Si(110)–SiO2 interface, Si atom (bonded to 2 O at 1.61 to 1.63 Å and 2 Si at 2.31 to 2.34 Å; bonded to the added O; 0.6 Å into the Si from the interface) at interstitial O (charge 0; 2.0 Å into the Si from the interface) in a stack by r2SCAN ΔSCF on HSE06 geometries (remark: atoms' shifts narrowly missed their lab check; one small model of the interface; the frozen core made Si's shifts 12% too large in test molecules) -> Si 2p CLS vs. the same atom with the defect absent 0.63 eV